Relaxed structures from a DFT study of an ordered monolayer of the thiol C6H6S (R-SH → RS* + ½ H2, R = phenyl) on bare TiC(100)

They can include metastable forms, forms that only their symmetry keeps from distorting, and reference structures, such as a clean host or a free molecule. Many lattices were held, and may come from another functional. Learned potentials proposed many of the starting structures, and made any amorphous part.

A slab (32 C, 10 H, 2 S and 20 Ti atoms), relaxed in rev-vdW-DF2 with the first 20 atoms held:
64
Lattice="5.9315 3.3894 0 -3.3894 5.9315 0 0 0 30" pbc="T T F"
C 0 0 1
Ti -0.424 2.118 1
C 1.695 2.542 1
Ti 3.813 2.966 1
C -0.847 4.237 1
Ti 1.271 4.66 1
C 3.389 5.084 1
Ti -1.271 6.355 1
C 0.847 6.779 1
Ti 2.966 7.202 1
Ti 0 0 3.16
C -0.424 2.118 3.16
Ti 1.695 2.542 3.16
C 3.813 2.966 3.16
Ti -0.847 4.237 3.16
C 1.271 4.66 3.16
Ti 3.389 5.084 3.16
C -1.271 6.355 3.16
Ti 0.847 6.779 3.16
C 2.966 7.202 3.16
Ti -0.437 2.126 5.298
C 1.708 2.549 5.326
Ti 3.818 2.962 5.304
C 5.922 3.386 5.313
C -0.851 4.239 5.309
Ti 1.266 4.657 5.3
C 3.392 5.081 5.338
Ti -1.258 6.346 5.288
C 0.832 6.785 5.313
Ti 2.975 7.215 5.302
Ti 0.039 0.036 7.393
C -0.382 2.095 7.403
Ti 1.647 2.532 7.384
Ti 3.377 5.162 7.442
Ti 0.836 6.731 7.401
C 2.935 7.204 7.432
Ti -0.851 4.234 7.49
C 1.26 4.679 7.478
C -1.29 6.347 7.503
C 3.786 2.984 7.651
S 1.061 8.415 9.248
S -1.107 3.032 9.714
H 1.976 4.276 9.669
H -1.756 5.904 9.996
C 3.42 2.974 10.646
C 2.332 3.845 10.61
C -1.754 4.01 11.046
C -1.933 5.402 10.952
C 1.679 4.173 11.801
H 0.819 4.848 11.77
C 3.862 2.425 11.857
H 1.321 7.667 11.873
H 0.932 1.294 11.967
C -2.305 6.148 12.07
C 3.978 6.771 12.292
H 4.124 5.691 12.376
C 3.211 2.771 13.04
C 2.119 3.645 13.016
C -2.477 5.522 13.308
C -2.301 4.137 13.413
H 1.604 3.91 13.942
H 3.559 2.344 13.983
H -2.76 6.11 14.184
H 3.492 7.025 14.375

A slab (32 C, 10 H, 2 S and 20 Ti atoms), relaxed in rev-vdW-DF2 with the first 20 atoms held:
64
Lattice="5.9315 3.3894 0 -3.3894 5.9315 0 0 0 30" pbc="T T F"
C 0 0 1
Ti -0.424 2.118 1
C 1.695 2.542 1
Ti 3.813 2.966 1
C -0.847 4.237 1
Ti 1.271 4.66 1
C 3.389 5.084 1
Ti -1.271 6.355 1
C 0.847 6.779 1
Ti 2.966 7.202 1
Ti 0 0 3.16
C -0.424 2.118 3.16
Ti 1.695 2.542 3.16
C 3.813 2.966 3.16
Ti -0.847 4.237 3.16
C 1.271 4.66 3.16
Ti 3.389 5.084 3.16
C -1.271 6.355 3.16
Ti 0.847 6.779 3.16
C 2.966 7.202 3.16
Ti -0.418 2.107 5.295
C 1.686 2.546 5.32
Ti 3.824 2.978 5.302
C 5.927 3.393 5.308
C -0.846 4.241 5.323
Ti 1.284 4.656 5.306
C 3.382 5.083 5.314
Ti -1.286 6.346 5.298
C 0.853 6.778 5.316
Ti 2.952 7.217 5.297
Ti 1.683 2.49 7.4
Ti -0.891 4.23 7.382
Ti 3.422 5.129 7.403
Ti 0.811 6.826 7.386
C -0.439 2.131 7.485
C 3.82 2.947 7.484
Ti 5.915 3.402 7.532
C -1.252 6.362 7.462
C 2.987 7.201 7.483
C 1.264 4.666 7.578
S 1.937 4.265 9.218
H 1.31 7.147 9.532
H 4.655 5.537 9.926
S -2.884 5.727 9.976
C 0.764 6.55 10.281
C 0.955 5.171 10.408
C 4.658 5.111 10.933
H 3.278 2.377 11.158
C 5.473 3.995 11.198
C 0.046 7.234 11.263
C 0.5 4.48 11.532
H 0.667 3.405 11.623
H 3.269 6.561 11.691
C 3.885 5.692 11.938
C -0.413 6.552 12.392
C 5.517 3.507 12.524
C -0.175 5.184 12.532
H 2.762 8.578 12.751
C 3.912 5.18 13.238
H -0.961 7.096 13.165
H -0.532 4.646 13.413
C 4.744 4.09 13.525
H 3.292 5.626 14.019
H 4.781 3.682 14.539

A slab (32 C, 10 H, 2 S and 20 Ti atoms), relaxed in rev-vdW-DF2 with the first 20 atoms held:
64
Lattice="0 11.0156 0 -4.2368 -0.8474 0 0 0 30" pbc="T T F"
Ti -2.118 -0.424 1
C 0 0 1
C -2.542 1.695 1
Ti -0.424 2.118 1
Ti -2.966 3.813 1
C -0.847 4.237 1
C -3.39 5.931 1
Ti -1.271 6.355 1
Ti -3.813 8.05 1
C -1.695 8.474 1
C -2.118 -0.424 3.16
Ti 0 0 3.16
Ti -2.542 1.695 3.16
C -0.424 2.118 3.16
C -2.966 3.813 3.16
Ti -0.847 4.237 3.16
Ti -3.39 5.931 3.16
C -1.271 6.355 3.16
C -3.813 8.05 3.16
Ti -1.695 8.474 3.16
Ti -2.119 -0.403 5.303
C -0.011 0.007 5.316
C -2.527 1.696 5.316
Ti -0.422 2.105 5.307
Ti -2.952 3.806 5.299
C -0.839 4.247 5.314
C -3.389 5.935 5.336
Ti -1.281 6.343 5.298
Ti -3.824 8.057 5.292
C -1.699 8.467 5.319
Ti -0.783 4.195 7.399
Ti -3.392 5.961 7.405
Ti -1.722 8.533 7.378
C -2.172 10.537 7.414
Ti -0.012 0.004 7.46
Ti -2.52 1.705 7.468
C -0.362 2.184 7.459
C -2.945 3.796 7.487
C -3.83 8.07 7.49
C -1.259 6.383 7.578
S -1.682 5.743 9.222
S -1.46 0.625 9.559
H -2.404 8.523 9.937
C -1.056 6.893 10.455
H -2.364 3.195 10.558
C -1.605 8.169 10.605
C -0.873 1.672 10.861
C -1.554 2.847 11.207
H -3.931 4.556 11.222
H -3.575 -0.572 11.433
C -0.097 6.409 11.352
C -4.095 0.347 11.709
C -1.17 8.972 11.661
H -1.571 9.98 11.768
C -1.234 3.516 12.391
C -3.928 6.367 12.417
C -0.225 8.495 12.571
H -1.778 4.423 12.662
C -3.774 1.022 12.884
H -3.182 5.998 13.127
C -0.23 3.034 13.232
H -4.132 8.285 13.395
H -2.97 0.65 13.525
H -4.216 2.72 14.152

A slab (18 C, 5 H, 1 S and 12 Ti atoms), relaxed in rev-vdW-DF2 with the first 12 atoms held:
36
Lattice="-3.3894 5.9315 0 -4.2368 -0.8474 0 0 0 30" pbc="T T F"
Ti -2.118 -0.424 1
C 0 0 1
Ti -4.66 1.271 1
C -2.542 1.695 1
C -5.084 3.389 1
Ti -2.966 3.813 1
C -2.118 -0.424 3.16
Ti 0 0 3.16
C -4.66 1.271 3.16
Ti -2.542 1.695 3.16
Ti -5.084 3.389 3.16
C -2.966 3.813 3.16
C -0.002 0.005 5.333
Ti -4.66 1.269 5.282
C -2.546 1.691 5.318
C -5.092 3.397 5.316
Ti -2.971 3.819 5.287
Ti -5.495 5.506 5.286
Ti -4.244 -0.817 7.393
Ti -2.57 1.753 7.377
Ti -5.107 3.339 7.385
C -4.674 1.296 7.492
C -2.967 3.799 7.481
C -2.132 -0.406 7.612
S -4.826 5.106 9.253
H -1.955 2.049 9.656
C -2.461 0.076 10.421
C -2.569 1.469 10.364
H -3.495 3.217 11.213
C -3.381 2.133 11.285
C -6.506 5.284 11.421
H -6.408 4.194 11.45
C -4.046 1.415 12.283
C -3.903 0.027 12.358
H -4.685 1.937 12.999
H -0.193 0.31 13.132

A slab (18 C, 5 H, 1 S and 12 Ti atoms), relaxed in rev-vdW-DF2 with the first 12 atoms held:
36
Lattice="-3.3894 5.9315 0 -4.2368 -0.8474 0 0 0 30" pbc="T T F"
Ti -2.118 -0.424 1
C 0 0 1
Ti -4.66 1.271 1
C -2.542 1.695 1
C -5.084 3.389 1
Ti -2.966 3.813 1
C -2.118 -0.424 3.16
Ti 0 0 3.16
C -4.66 1.271 3.16
Ti -2.542 1.695 3.16
Ti -5.084 3.389 3.16
C -2.966 3.813 3.16
C -4.237 -0.844 5.333
Ti -4.658 1.266 5.284
C -2.543 1.686 5.319
C -5.091 3.399 5.318
Ti -2.971 3.82 5.286
Ti -5.495 5.508 5.279
Ti -4.239 -0.83 7.401
Ti -2.562 1.754 7.377
Ti -5.104 3.332 7.378
C -4.683 1.294 7.475
C -2.966 3.793 7.47
C -2.136 -0.403 7.69
S -4.773 5.157 9.295
H -3.604 1.322 9.487
C -3.016 1.267 10.416
C -2.018 0.309 10.586
H -4.147 2.85 11.331
C -3.355 2.11 11.478
C -1.373 0.17 11.824
H -3.963 5.363 11.946
C -2.713 1.984 12.71
C -1.728 1.005 12.882
H -2.984 2.641 13.54
H -1.216 0.903 13.841

A slab (40 C, 10 H, 2 S and 28 Ti atoms), relaxed in rev-vdW-DF2 with the first 28 atoms held:
80
Lattice="-5.9315 7.6262 0 -5.9315 -3.3894 0 0 0 30" pbc="T T F"
Ti -6.355 -1.271 1
C -4.237 -0.847 1
Ti -2.118 -0.424 1
C 0 0 1
C -6.779 0.847 1
Ti -4.66 1.271 1
C -2.542 1.695 1
C -9.321 2.542 1
Ti -7.202 2.966 1
C -5.084 3.389 1
Ti -2.966 3.813 1
Ti -9.745 4.66 1
C -7.626 5.084 1
Ti -5.508 5.508 1
C -6.355 -1.271 3.16
Ti -4.237 -0.847 3.16
C -2.118 -0.424 3.16
Ti 0 0 3.16
Ti -6.779 0.847 3.16
C -4.66 1.271 3.16
Ti -2.542 1.695 3.16
Ti -9.321 2.542 3.16
C -7.203 2.966 3.16
Ti -5.084 3.389 3.16
C -2.966 3.813 3.16
C -9.745 4.661 3.16
Ti -7.626 5.084 3.16
C -5.508 5.508 3.16
Ti -6.361 -1.27 5.288
C -4.234 -0.846 5.323
Ti -2.11 -0.443 5.289
C -0.011 0.003 5.318
Ti -8.886 0.425 5.295
C -6.786 0.854 5.316
Ti -4.657 1.272 5.286
C -2.545 1.692 5.335
C -9.32 2.541 5.323
Ti -7.208 2.962 5.278
C -5.084 3.393 5.324
Ti -9.743 4.666 5.278
C -7.636 5.091 5.317
Ti -5.512 5.51 5.293
Ti -5.896 -3.359 7.388
Ti -4.298 -0.848 7.381
Ti -6.739 0.886 7.393
Ti -2.571 1.69 7.39
Ti -9.352 2.589 7.382
Ti -5.138 3.401 7.378
Ti -7.64 5.036 7.4
C -6.343 -1.267 7.489
C -4.682 1.281 7.497
C -7.208 2.988 7.504
C -9.768 4.653 7.498
C -5.5 5.504 7.474
C -2.14 -0.426 7.613
C -8.899 0.432 7.559
S -8.252 0.032 9.226
S -7.417 6.71 9.248
H -4.315 -1.615 9.642
C -3.525 4.313 10.222
H -4.903 2.644 10.305
H -8.26 2.727 10.256
C -4.042 -0.827 10.361
C -2.729 -0.346 10.418
C -9.191 2.25 10.583
C -4.715 3.682 10.601
H -6.022 -0.701 11.198
C -4.987 -0.359 11.276
C -10.136 2.952 11.338
C -2.351 0.561 11.413
H -1.321 0.925 11.445
C -5.645 4.392 11.362
H -9.945 3.994 11.609
H -6.579 3.91 11.665
C -5.388 5.715 11.736
C -4.615 0.548 12.272
C -3.294 0.998 12.346
H -6.122 6.262 12.333
H -5.358 0.911 12.986
H -3.001 1.712 13.12

A slab (40 C, 10 H, 2 S and 28 Ti atoms), relaxed in rev-vdW-DF2 with the first 28 atoms held:
80
Lattice="-5.9315 7.6262 0 -5.9315 -3.3894 0 0 0 30" pbc="T T F"
Ti -6.355 -1.271 1
C -4.237 -0.847 1
Ti -2.118 -0.424 1
C 0 0 1
C -6.779 0.847 1
Ti -4.66 1.271 1
C -2.542 1.695 1
C -9.321 2.542 1
Ti -7.202 2.966 1
C -5.084 3.389 1
Ti -2.966 3.813 1
Ti -9.745 4.66 1
C -7.626 5.084 1
Ti -5.508 5.508 1
C -6.355 -1.271 3.16
Ti -4.237 -0.847 3.16
C -2.118 -0.424 3.16
Ti 0 0 3.16
Ti -6.779 0.847 3.16
C -4.66 1.271 3.16
Ti -2.542 1.695 3.16
Ti -9.321 2.542 3.16
C -7.203 2.966 3.16
Ti -5.084 3.389 3.16
C -2.966 3.813 3.16
C -9.745 4.661 3.16
Ti -7.626 5.084 3.16
C -5.508 5.508 3.16
Ti -6.363 -1.277 5.29
C -4.227 -0.849 5.32
Ti -2.111 -0.421 5.282
Ti -8.907 0.445 5.29
C -6.786 0.847 5.324
Ti -4.655 1.277 5.287
C -2.544 1.692 5.336
C -9.318 2.532 5.31
Ti -7.207 2.958 5.283
C -5.079 3.389 5.324
Ti -9.738 4.665 5.279
C -7.63 5.088 5.327
Ti -5.506 5.503 5.288
C -5.938 7.62 5.317
Ti -4.288 -0.861 7.371
Ti -6.728 0.84 7.375
Ti -2.559 1.689 7.395
Ti -9.337 2.575 7.404
Ti -5.136 3.378 7.402
Ti -11.804 4.211 7.379
Ti -7.608 5.03 7.38
C -6.333 -1.263 7.478
C -4.674 1.253 7.486
C -7.191 2.968 7.5
C -9.752 4.628 7.482
C -5.52 5.504 7.472
C -2.969 3.795 7.628
C -2.13 -0.454 7.675
S -1.694 0.274 9.273
S -8.921 1.051 9.327
H -3.787 -1.951 9.486
H -3.823 1.756 10.137
C -4.479 3.812 10.153
H -5.355 5.781 10.347
C -3.59 -1.488 10.464
C -4.595 2.451 10.463
C -2.609 -0.509 10.618
C -5.449 4.722 10.603
C -5.697 1.989 11.184
H -5.026 -2.751 11.447
H -5.787 0.921 11.398
C -6.531 4.257 11.351
C -4.27 -1.972 11.584
C -6.664 2.892 11.627
H -7.283 4.962 11.708
C -2.307 -0.01 11.894
H -1.545 0.766 12.012
H -7.529 2.535 12.192
C -3.974 -1.482 12.857
C -2.99 -0.499 13.007
H -4.504 -1.864 13.732
H -2.752 -0.107 13.998

A slab (40 C, 10 H, 2 S and 28 Ti atoms), relaxed in rev-vdW-DF2 with the first 28 atoms held:
80
Lattice="-5.9315 7.6262 0 -5.9315 -3.3894 0 0 0 30" pbc="T T F"
Ti -6.355 -1.271 1
C -4.237 -0.847 1
Ti -2.118 -0.424 1
C 0 0 1
C -6.779 0.847 1
Ti -4.66 1.271 1
C -2.542 1.695 1
C -9.321 2.542 1
Ti -7.202 2.966 1
C -5.084 3.389 1
Ti -2.966 3.813 1
Ti -9.745 4.66 1
C -7.626 5.084 1
Ti -5.508 5.508 1
C -6.355 -1.271 3.16
Ti -4.237 -0.847 3.16
C -2.118 -0.424 3.16
Ti 0 0 3.16
Ti -6.779 0.847 3.16
C -4.66 1.271 3.16
Ti -2.542 1.695 3.16
Ti -9.321 2.542 3.16
C -7.203 2.966 3.16
Ti -5.084 3.389 3.16
C -2.966 3.813 3.16
C -9.745 4.661 3.16
Ti -7.626 5.084 3.16
C -5.508 5.508 3.16
C -5.928 -3.387 5.301
Ti -6.341 -1.264 5.289
C -4.229 -0.847 5.319
Ti -2.118 -0.44 5.3
C -6.776 0.849 5.326
Ti -4.652 1.269 5.298
C -2.538 1.709 5.309
C -9.32 2.532 5.323
Ti -7.21 2.97 5.299
C -5.086 3.395 5.322
Ti -2.972 3.8 5.31
Ti -9.742 4.677 5.302
C -7.627 5.09 5.318
Ti -5.521 5.506 5.292
Ti -5.928 -3.379 7.375
C -2.075 -0.36 7.425
Ti -6.721 0.863 7.402
Ti -2.486 1.66 7.389
Ti -9.343 2.588 7.385
Ti -5.142 3.411 7.41
C -9.772 4.609 7.433
C -6.322 -1.263 7.493
Ti -4.219 -0.84 7.467
C -4.666 1.251 7.497
C -7.202 2.986 7.495
Ti -7.637 5.092 7.478
C -5.524 5.515 7.505
C -2.969 3.81 7.555
S -3.359 3.164 9.219
S -8.919 5.832 9.599
H -6.126 6.743 9.837
H -6.49 0.035 9.918
C -8.413 1.002 10.199
C -7.022 0.905 10.327
C -0.822 -0.275 10.504
C -2.201 -0.533 10.568
H -4.281 5.498 10.674
C -9.124 2.058 10.777
C -6.334 1.912 11.008
H -5.246 1.862 11.083
H -5.105 -2.483 11.228
C -6.177 -2.683 11.315
H -4.059 0.005 11.525
C -2.987 0.21 11.466
C -8.422 3.044 11.477
C -7.031 2.979 11.581
H -8.966 3.877 11.926
H -6.488 3.769 12.106
C -6.967 -1.948 12.202
C -2.409 1.188 12.276
H -6.517 -1.176 12.83
H -3.035 1.757 12.97
